Computed values

compound	system	functional	remark	result
amorphous InGaZnO_x (In/Ga/Zn molar ratio 1/4/1)	Ga atom (bonded to 4 O at 1.81 to 1.87 Å), non-defective cell, melt-quench realization 4	HSE06 on r2SCAN geometries	such values missed their lab check; a learned potential made the glass; the sign means little, as η is near 1	quadrupole coupling C_Q of ⁷¹Ga -14.2 MHz
amorphous Ga-Zn oxide (Ga:Zn = 2:1)	Ga atom (bonded to 5 O; to 4 O without the defect; 3.93 Å from the defect) at an O vacancy holding one H (charge +1; as H on metal; the missing O was bonded to 2 Ga and 2 Zn; nearest metals Ga at 2.2 Å, Zn at 2.4 Å, Ga at 2.4 Å, Zn at 2.6 Å and Ga at 3.5 Å)	LAK on r2SCAN geometries	such values missed their lab check; a learned potential made the glass; the sign means little, as η is near 1	quadrupole coupling C_Q of ⁷¹Ga 14.6 MHz
amorphous InGaO_x (In/Ga = 1/5)	Ga atom (bonded to 4 O at 1.80 to 1.88 Å) (the higher in coupling of 2 such), non-defective cell, melt-quench realization 3	r2SCAN	such values missed their lab check; a learned potential made the glass	quadrupole coupling C_Q of ⁷¹Ga 17.6 MHz; field-gradient asymmetry η 0.58
amorphous GaZnO_x (Ga/Zn = 5/1)	Ga atom (with a share of the trapped electrons; neighbours O at 1.90, 1.93 and 2.05 Å; nearest metal Ga at 2.49 Å; 1.74 Å from the defect) at an O vacancy (charge 0; the missing O was bonded to 3 Ga; nearest metals Ga at 1.5 Å, Ga at 1.7 Å, Ga at 2.4 Å, Ga at 3.1 Å and Ga at 3.4 Å)	r2SCAN	such values missed their lab check; a learned potential made the glass	quadrupole coupling C_Q of ⁷¹Ga -35.4 MHz; field-gradient asymmetry η 0.55
non-crystalline Ga2O3	Ga atom (with a share of the trapped electrons; neighbours O at 1.88, 1.96 and 2.01 Å; nearest metal Ga at 2.50 Å; 3.27 Å from the defect) at interstitial H (charge -1; as a hydroxyl; nearest metals Ga at 2.4 Å, Ga at 2.4 Å, Ga at 2.5 Å, Ga at 3.0 Å and Ga at 3.2 Å)	LAK on r2SCAN geometries	such values missed their lab check; a learned potential made the glass; metals trap two of the electrons; the sign means little, as η is near 1	quadrupole coupling C_Q of ⁷¹Ga -25.9 MHz; field-gradient asymmetry η 0.91
amorphous In-Ga oxide (In:Ga = 1:2)	Ga atom (bonded to 4 O; 2.64 Å from the defect) at interstitial H (charge -1; as H on metal; nearest metals In at 1.8 Å, In at 1.9 Å, Ga at 2.6 Å, Ga at 3.0 Å and Ga at 3.1 Å)	LAK on r2SCAN geometries	such values missed their lab check; a learned potential made the glass; usually not the lowest form at this charge; includes a lasting rearrangement of the glass	quadrupole coupling C_Q of ⁷¹Ga 19.1 MHz
amorphous GaZnO_x (Ga/Zn = 1/1)	Ga atom (bonded to 4 O; 3.83 Å from the defect) at an O vacancy holding one H (charge -1; as H on metal; the missing O was bonded to 1 Ga and 3 Zn; nearest metals Zn at 1.7 Å, Ga at 1.7 Å, Zn at 1.8 Å, Zn at 2.1 Å and Zn at 3.7 Å)	HSE06 on r2SCAN geometries	such values missed their lab check; a learned potential made the glass; it may ionize in a larger cell; metals trap two of the electrons	quadrupole coupling C_Q of ⁷¹Ga -18.8 MHz
amorphous In-Ga-Zn oxide (In:Ga:Zn = 2:3:1)	Ga atom (neighbours O at 1.88, 1.95, 1.97 and 2.03 Å; H at 1.58 Å; nearest metal Ga at 2.99 Å; 1.58 Å from the defect) at an O vacancy holding two H (charge 0; as two H on metals; the missing O was bonded to 1 In, 2 Ga and 1 Zn; nearest metals Ga at 2.0 Å, Ga at 2.2 Å, In at 2.3 Å, Zn at 2.8 Å and Ga at 3.4 Å)	r2SCAN	such values missed their lab check; a learned potential made the glass; the sign means little, as η is near 1	quadrupole coupling C_Q of ⁷¹Ga -29.3 MHz; field-gradient asymmetry η 1